Calculated properties

formula & system & method & remark & result \\
\hline
dissociation of SiCl$_3$N(C(CH$_3$)(NCH$_3$))(CH$_3$)* into SiCl$_2$N(C(CH$_3$)(NCH$_3$))(CH$_3$)* and Cl* on Si-terminated NiSi$_2$(111) & - & rev-vdW-DF2 & not checked against measurements; a lower, chelated state may have been missed & energy change of the surface reaction, each species adsorbed on its own -1.22 eV \\
(2×2) phase of fcc-site O on Ir(111) at 1/4 ML coverage & O atom (in OH; bonded to H, and to Ir of the surface) of reacted EtCOOH (split into C3H5O (on Ir and O) and OH (on Ir)), coverage 0.98 per nm² & RPBE ΔSCF on r²SCAN+rVV10 geometries & not checked against measurements; other products may be lower & core-level O 1s binding-energy shift (relative to O bonded to H and C in gaseous EtCOOH, after adding the adsorbate-free surface's work function) -4.71 eV \\
orthorhombic platinum dibismuthide & r2SCAN structure, axes a < b < c & DFT (r2SCAN) & without dispersion, so weakly bound layers or chains may lie too far apart & ⟨v$_F$⟩ 5.45 ×10⁵ m/s \\
clean Si(100) (p(2×2), buckled dimers) & one impact of a neutral 25 eV Ar atom, incident along the normal, on a line that passes 1.31 Å from Si 0.7 Å below the top and 0.90 Å from Si 1.4 Å below the top, slab at 0 K, depths below the host's highest atom, negative above it & r²SCAN molecular dynamics & one trajectory, not a mean & distance between the projectile and the closest atom at time 1.2 fs 3.77 Å; distance between the projectile and the closest atom at time 7.1 fs 3.17 Å; distance between the projectile and the closest atom at time 13 fs 2.59 Å; distance between the projectile and the closest atom at time 19.1 fs 2.07 Å; distance between the projectile and the closest atom at time 25.9 fs 1.72 Å; distance between the projectile and the closest atom at time 27.5 fs 1.71 Å \\
decomposition of chemisorbed or physisorbed SiHCl$_2$ to surface-bound SiHCl and Cl on Ni/Si-terminated NiSi(111) & - & harmonic transition-state theory on r²SCAN+rVV10//rev-vdW-DF2 & the same calculation in rev-vdW-DF2 missed its lab check on barriers & 200 °C forward rate constant, log10(k/s⁻¹) 10.0; 300 °C forward rate constant, log10(k/s⁻¹) 10.4; 400 °C forward rate constant, log10(k/s⁻¹) 10.8; 300 °C reverse rate constant per site at unit coverages, log10(k/s⁻¹) 4.7 \\
an adatom of O on free-standing monolayer h-BN & - & r²SCAN+rVV10 + SOC & such values missed their lab check & E(+1/0) - E$_{VBM}$ -1.81 eV; vacuum-referenced (+1/0) charge transition level -7.85 eV; E(0/-1) - E$_{VBM}$ 2.58 eV; vacuum-referenced (0/-1) charge transition level -3.47 eV; E(-1/-2) - E$_{VBM}$ 5.76 eV; vacuum-referenced (-1/-2) charge transition level -0.28 eV \\
interstitial B at the Σ9 (221)[1-10] symmetric tilt grain boundary in fluorite CoSi2 & most stable site, one solute atom per 1.27 nm² & DFT (r2SCAN) & - & shortest B-Co distance from the solute 1.86 Å; shortest B-Si distance from the solute 2.22 Å; Bader partial charge of the B impurity atom -0.53 e; Voronoi atomic volume of segregated B 10.7 Å^3 \\
In-Ga-O in the amorphous phase (In:Ga at. ratio 1:5) & O atom (bonded to 3 Ga at 1.87 to 2.03 Å), defect-free, quenched sample 1 & r²SCAN with semicore states & such values missed their lab check; a learned potential made the glass & ¹⁷O NMR quadrupolar coupling parameter C_Q 6.29 MHz \\
one Sr atom on free-standing graphene with a divacancy whose 4 rim atoms are replaced by N & where it lands, in a periodic sheet of 70 atoms & r²SCAN+rVV10 & - & work function of the atom-bearing side 3.15 eV \\
the aqueous cleavage of the Si-N bond of Si(NH2)2F-NHSiH3 (a cluster model of silicon nitride) by OH⁻ & 3 further explicit waters, etchant at 1 mol/L, associative path & ωB97M-V/SMD//B3LYP-D4 & this method missed its lab check & electronic energy of the product complex relative to the isolated reactants -99.0 kJ/mol \\
clean Si(001)-2×1, with its top layer of Sb & neutral Sn atom on Si's site, 2.36 nm² cell & r²SCAN+rVV10 & includes a rearrangement of the surface & mean length of the Sn atom's bonds to the host (in the third atomic layer (under a dimer row)) 2.52 Å \\
single copper adatom on Ru(0001) whose surface layer is a quarter Pt & - & r²SCAN+rVV10 & the added element's arrangement is assumed & shortest distance to an Ru atom at the most stable adsorption site 2.50 Å; h$_{ad}$ at the global-minimum site (zero at the clean surface's outermost atom) 1.79 Å; Bader charge at the lowest-energy site 0.11 e; adatom spin moment magnitude (Hirshfeld) at the preferred adsorption site 0.00 Bohr magnetons \\
polar orthorhombic (Pca2_1) HfO$_2$, Zr on 50% of cation sites, dopants filling adjacent cation planes in turn, planes normal to the polar phase's c axis & stress-free, Hf16Zr16O64 cell & DFT (PBEsol) & - & tr(ε^S)/3 (static, relative) 24.2; static relative permittivity ε$_r$ along the long axis a at constant strain 21.3; ε$_{22}$^S (static) 26.8; polar-axis (c) static dielectric constant, strain-clamped 24.5 \\
α-cristobalite SiO2(101) with 4.9 single silanols per nm² & band of the Si-O stretch of OH bonded to Si (mixed with the motion of the slab's own bonds; the higher in wavenumber of 2 such; one mode per cell) at the reacting site before the step O-Hf(C5H5)(NMe2)2* → O-HfH(C5H5)(NMe2)* + MeN=CH2 (earlier: HfCp(NMe2)3 binds at O-H and loses NMe2 as HNMe2), 1.6 nm² cell & r²SCAN+rVV10 & not checked against measurements & infrared intensity per cell for polarization perpendicular to the surface 76 km/mol \\
gaseous chd & name: 1,3-cyclohexadiene & r²SCAN-D4//ωB97X-D3(BJ) & - & adiabatic ionisation energy 7.72 eV \\
Si$_3$N$_4$ (amorphous, surface NH$_2$: 4.3 nm⁻², surface NH: 4.3 nm⁻²) & etch step (*N)3Si(NH2) + HCl(g) → (*N)2SiCl(NH2) + *NH (HCl breaking the Si-N back bond), at the Si that starts bonded to N at 1.72, N at 1.75, N at 1.77 and N at 1.77 Å, whose 1.77 Å bond breaks, 1.16 nm² cell & HSE06-D3(BJ)//r²SCAN+rVV10 & not checked against measurements; its edge-sharing tetrahedra may be unusually reactive; one patch of a glass that a learned potential made; one site of one small amorphous model; the surface is metastable, as it has a lower form & energy of reaction (infinitely separated reactants to product) -0.44 eV \\
amorphous InGaZnO4 & 11 non-hydroxyl O atoms (those within 4 Å of the defect) at interstitial H (charge -1; as a hydroxyl; nearest metals Zn at 2.4 Å, In at 2.6 Å, In at 2.6 Å, Zn at 2.8 Å and In at 3.2 Å) & DFT (r2SCAN) & not checked against measurements; a learned potential made the glass; it may ionize in a larger cell; metals trap two of the electrons, and in HSE06 such forms are almost never as stable as charge +1; includes a lasting rearrangement of the glass; without the cell's charged background, about 0.2 eV higher per unit of positive charge & mean O 1s ΔBE (initial state, same atoms, defective minus defect-free) -0.09 eV \\
transition state for the gas-phase abstraction reaction Zn(C$_2$H$_5$)$_2$ + H → Zn(CH$_3$CH)(C$_2$H$_5$) + H$_2$ & doublet path & ωB97X-D3(BJ) & - & breaking C–H bond length 1.32 Å; bond order (Mayer) of the C–H bond undergoing cleavage 0.51; forming H-H bond distance 0.98 Å; Mayer bond index of the incipient H–H bond 0.44 \\
Si–N bond cleavage in Si(NH$_2$)$_3$-N(CH$_3$)$_2$ (a cluster model of SiCN) by OH⁻ in aqueous solution & 3 further explicit waters, etchant at 1 mol/L, associative path & ωB97M-V/C-PCM//B3LYP-D4 & this method missed its lab check & complexation free energy at 25 °C (reactant complex minus separated reactants) 48.9 kJ/mol; G$_{rel}$ of the Si–O bond-forming, H-transfer transition state TS1 (25 °C, zero at separated reactants) 76.0 kJ/mol; free energy of intermediate 1 (adduct) at 25 °C with respect to the separated reactants 57.7 kJ/mol; free energy of intermediate 2 (an adduct) with respect to the isolated reactants at 25 °C 26.5 kJ/mol; relative Gibbs energy of TS3 (Si-N scission, 25 °C, separated reactants = 0) 28.4 kJ/mol; G(product complex) − G(separated reactants) at 25 °C -34.0 kJ/mol \\
the reaction C2H2* → CHC* + H* on Si-terminated C54-TiSi2(111) & - & r²SCAN+rVV10//rev-vdW-DF2 & the same calculation in rev-vdW-DF2 missed its lab check & energy barrier for the surface reaction from the adsorbed initial state 1.89 eV; transition-state energy relative to the gas-phase reactant -0.72 eV \\
Hf(NH$_3$)F$_3$ adsorbed on the Hf/N termination of HfN(100) & - & rev-vdW-DF2 & the program warned about an electronic state & shortest Hf–N bond length between adsorbate and surface 2.13 Å; shortest bond from adsorbate Hf to surface Hf 3.05 Å; shortest F–Hf bond length between adsorbate and surface 2.15 Å; d$_{max}$(Hf-F) within the adsorbate 2.15 Å; intra-adsorbate Hf–N bond length 2.30 Å; d$_{max}$(N-H) within the adsorbate 1.05 Å \\
substoichiometric polar Pca2_1 ZrO$_2$ with uncompensated oxygen vacancies occupying 6.25% of the O sublattice & stress-free, Zr32O60 cell, uniform polarization reversal with oxygen crossing the cation planes, through Pbcm & DFT (LDA) & the same calculation in r2SCAN+rVV10 missed its lab check; real films switch at far lower fields & E$_c$,int from the path's maximum slope, forward direction 9.2 MV/cm; backward-switching intrinsic E$_c$, from the steepest gradient of the energy–polarization path 8.9 MV/cm \\
an isolated pair of neutral Mg and Sr atoms & lowest electronic state found, head-on collision, by centre-of-mass energy & scalar-relativistic LDA & not checked against measurements & closest-approach distance at 1 eV 2.703 Å; closest-approach distance at 3 eV 2.249 Å; closest-approach distance at 10 eV 1.697 Å; closest-approach distance at 30 eV 1.340 Å; closest-approach distance at 100 eV 0.988 Å; closest-approach distance at 300 eV 0.715 Å \\
gas-phase reaction Y(NEt2)3 → Y(NEt2)2 + NEt2 & - & ωB97M-V//PBE0-D3(BJ) & not checked against measurements & ΔH$_{diss}$(298 K) of the bond 369.9 kJ/mol; Gibbs free energy change of the reaction at 298 K and 1 bar 305 kJ/mol; Gibbs free energy change of the reaction at 500 K and 1 bar 260 kJ/mol; Gibbs free energy change of the reaction at 700 K and 1 bar 216 kJ/mol \\